Calculated properties

## CrRu2 (10-10) (P63/mmc), 14.2 Å film
r2SCAN meta-GGA results
remark: doubtful: it includes the strain energy of another functional's geometry
surface energy: 3.00 J m-2

## WIr5Al4 (1 1 0) (P4/mmm), 8.2 Å film
r2SCAN meta-GGA results
mean nearest-neighbour (NN) spacing: 2.545 Å
film thickness (nucleus to nucleus): 6.629 Å
shortest interatomic distance: 2.476 Å

## Ti2Mo3Si4 (P21/c), substitutional indium impurity at the silicon site (In_Si) (next to 4 Mo, 1 Si and 4 Ti), 1 in 16
HSE06 hybrid DFT results
energy of substitution: 2.23 eV

## rock-salt SrS (0 0 1) (Fm-3m), 17.9 Å film
revTPSS results
calculated smallest direct gap: 2.534 eV
lab value: bulk SrS (NaCl structure, Fm-3m): smallest direct gap = 4.83 eV (2 K, at X)

## LiNbO3-type ZnTiO3 (R3c), Ir substituting for Zn, 1 in 8
DD-RSH-CAM results
calculated widest band gap in the vicinity of the Fermi level: 3.374 eV
calculated energy separation between the highest filled and lowest empty states: 0.000 eV
total spin magnetic moment of the cell: 1 μ_B
maximum atom-resolved spin moment: 0.161 μ_B
lab value: undoped ZnTiO3 (R-3): band gap = 3.06 eV

## K2CdGeSe4 (I-42m)
PET-OMat-S (machine-learned potential) results
bulk modulus K: 20 GPa

## ordered CaHf0.5Zr0.5Sb2 (P2/m), neutral calcium vacancy (V_Ca) (site 1 of 2), 32-atom cell, from the pure elements
HSE06 hybrid DFT results
remark: doubtful: it includes the strain energy of another functional's geometry
E_form: 3.42 eV

## SnGe5 (0 1 0) (P21/m), 8.2 Å film, hydrogen-capped
r2SCAN+rVV10 results
EA: 3.45 eV